DFT results

Q: What does GGA-PBEsol give for Bi2ZrO5 (Cmc2_1) (at the lattice parameters of Bi2TiO5) (remark: without LO-TO splitting)?
A: The ω_max(Γ) is 771 1/cm.

Task: estimate the GGA-PBEsol result for Ti3Al (I4/mmm).
Answer: 300 K lattice-scattering resistivity in the basal plane 37.66 μΩ cm, phonon resistivity ρph parallel to c at T = 300 K 105.9 μΩ cm, e-ph coupling constant 0.456 and electron mean free path (EMFP) at 300 K 2.856 nm
As measured, Ti3Al (P63/mmc) has a resistivity of 210 μΩ cm.

Q: What does GGA-PBEsol give for KNaCdTe2 (I-4m2)?
A: The electron effective mass m* is 0.14 m₀.

Q: What does r2SCAN meta-GGA give for SrAuSF (P4/nmm)?
A: The formation enthalpy is -2.10 eV atom⁻¹.

Task: estimate the GGA-PBEsol result for TiGe (P2_13) (at the lattice parameters of CrGe).
Answer: DOS near EF (about ±0.2 eV) 0.760 states/eV per atom

Q: What does OFR2 give for MnFe5 (F-43m) (at a pressure of 5 GPa)?
A: The mean atomic volume is 11.5 Å³/atom.

Task: estimate the SOGGA result for tungsten tetrachloride oxide (I4).
Answer: theoretical bandgap 1.89 eV

Task: estimate the PET-MAD-S 1.6 (machine-learned potential) result for Hf3TaC4 (P4/mmm).
Answer: mean atomic volume 12.1 Å³/atom

Task: estimate the HSE06 hybrid DFT result for famatinite (Cu3SbS4) (remark: doubtful).
Answer: theoretical bandgap 0.46 eV
Experimentally, it has a band gap of 0.74 eV (famatinite, 298 K).

Task: estimate the GGA-PBEsol result for AuAgIn3Sn (Pmm2).
Answer: formation enthalpy -0.13 eV atom⁻¹

Task: estimate the HISS result for Cd4Zn3S5Te2 (R3m) (at a pressure of 3 GPa).
Answer: mean atomic volume 24.0 Å³/atom

Q: What does GGA-PBEsol give for L12 Pt3In (Pm-3m)?
A: The DOS near EF (about ±0.2 eV) is 0.756 states/eV per atom and the average vF is 3.936 10⁵ m/s.